DFT results

According to r2SCAN+rVV10, an M-phase (P21/c) HfO2 (110) film with 8 layers of metal ions and vacuum on both sides (1 O replaced by 2 Cl apiece on each surface per 38 Å² cell) (remark: not checked against measurements) has a mean bond length of Cl bound to 1 cation (at the surface) of 2.36 Å, a mean Bader charge of Cl bound to 1 cation (at the surface) of -0.65 e, a mean bond length of Cl bound to 2 cations (at the surface) of 2.60 Å, a mean Bader charge of Cl bound to 2 cations (at the surface) of -0.68 e, a mean bond length of O bound to 3 cations (at the surface) of 2.08 Å and a mean Bader charge of O bound to 3 cations (at the surface) of -1.28 e.

According to r2SCAN+rVV10, a free-standing (101) slab of polar orthorhombic (Pca21) ZrO2 with 8 cation layers (P ∥ c, 3 HCl(ads) per face, 37 Å² cell) (remark: not checked against measurements; it may have no barrier to the lower form; only metastable) has a mean bond length of Cl bound to 1 cation (at the polarization's negative face) of 2.48 Å, a mean Bader charge of Cl bound to 1 cation (at the polarization's negative face) of -0.66 e, a mean bond length of Cl bound to 2 cations (at the polarization's negative face) of 2.61 Å, a mean Bader charge of Cl bound to 2 cations (at the polarization's negative face) of -0.67 e, a mean bond length of O bound to 3 cations (at the polarization's negative face) of 2.11 Å and a mean Bader charge of O bound to 3 cations (at the polarization's negative face) of -1.31 e.

According to r2SCAN+rVV10, an unsupported 8-cation-layer Hf0.5Zr0.5O2 (112) slab cleaved from the tetragonal P42/nmc phase (indices based on a 3.6 × 3.6 × 5.2 Å unit cell, alternating Hf/Zr layers, 1 substitution(s) of 2 Cl for one O per 37 Å² on each side) (remark: not checked against measurements; the film left that phase as it relaxed, and what it became depends on the search) has a mean bond length of Cl bound to 1 cation (at the surface) of 2.37 Å, a mean Bader charge of Cl bound to 1 cation (at the surface) of -0.63 e, a mean bond length of Cl bound to 2 cations (at the surface) of 2.71 Å, a mean Bader charge of Cl bound to 2 cations (at the surface) of -0.69 e, a mean bond length of O bound to 3 cations (at the surface) of 2.09 Å and a mean Bader charge of O bound to 3 cations (at the surface) of -1.29 e.